| Compound | Symmetry | System | Theory | Result |
|---|---|---|---|---|
| DyMg7 | #63 | - | DFT-r2SCAN | cell volume per atom 23.8 Å³/atom |
| AlTi3N2 | P63/mmc | - | DFT-r2SCAN | theoretical bandgap energy 0.00 eV |
| HfAs | #160 | - | r2SCAN+rVV10 | bulk modulus B0 137 GPa |
| La3Ti2Ge4N11 | #7 | - | HSE06, on the structure from r2SCAN, of the electrons alone, at long wavelengths | birefringence Δn calculated with HSE06 0.031; refractive index n (HSE06) 2.375 |
| Ta3Re | #71 | - | DFT-r2SCAN | net magnetic moment μ 0.00 μB/atom |
| AgAuHg | #156 | wavelength: 633, thickness: 10 | r2SCAN+rVV10 | lowest principal plasma energy 7.68 eV; principal plasma energy ratio ħω_p,mid/ħω_p,max 0.98; reflectance at 633 nm 85 %; negative of the ratio of the real to the imaginary part of the permittivity at 633 nm 2.35; perceptual lightness L* 91; colour coordinate a* 2 |
| lutetium scandate(0001) | #148 | - | DFT-r2SCAN | specific surface energy 1.71 J m⁻² |
| LiGa6Si(010) | #64 | - | r2SCAN+rVV10 | vacuum work function 4.68 eV |